At the DFT (PBEsol) level, the (110) surface of InAlSb2 (I-42d) (9.0 Å film) shows an electron affinity χ of 4.02 eV. According to revTPSS, the (11-20) surface of Pb2SeTe (R-3m) (4.4 Å film) has an electron affinity χ of 3.35 eV. According to DFT (PBE), a (101)-oriented film of GeO2 (~7 Å thick) has an electron affinity χ of 4.98 eV. At the DFT (r2SCAN) level, BC8 Si(110) (H-passivated thin film, t = 7.0 Å) shows an electron affinity χ of 3.49 eV. According to DFT (r2SCAN), TlTaS3(010) (Pnma, orthorhombic) (d_slab = 6.9 Å) has an electron affinity χ of 3.97 eV. At the hybrid DFT (HSE06) level, ordered Mg0.5Zn0.5O(11-20) (P3m1, trigonal) (d_slab = 9.8 Å) shows an electron affinity χ of 3.14 eV. At the DFT (LDA) level, the (010) surface of Ge5STe4 (Cm) (4.1 Å film) shows an electron affinity χ of 4.25 eV. At the revPBE level, a sheet of Ge2SSe (remark: doubtful) shows an electron affinity χ of 3.07 eV.